Computed values

## Ba₂TlTaO₆ in #225
r²SCAN+D3(BJ)-ATM results
volume: 14.9 Å³/atom

## AgAl7 in P2/m
HSE06 results
volume: 16.5 Å³/atom